{"compound": "Ta6WC7 (tantalum tungsten carbide)", "space_group": "C2/m", "system": "(001)-oriented surface, slab thickness = 13.9 Å", "method": "r2SCAN+SOC", "work function φ [eV]": 3.90}
{"compound": "VCrMnSi", "space_group": "F-43m", "system": "(110) surface, 8.0 Å film", "method": "DFT-r2SCAN", "remark": "doubtful", "work function φ [eV]": 4.65}
{"compound": "RuNi intermetallic", "space_group": "P3m1", "system": "(11-20)-oriented surface, slab thickness = 7.9 Å", "method": "DFT-HSE06", "work function φ [eV]": 4.45}
{"compound": "ZrIr2Si", "space_group": "Cmcm", "system": "(001) surface, 10.3 Å film", "method": "DFT-HSE06", "work function φ [eV]": 4.36}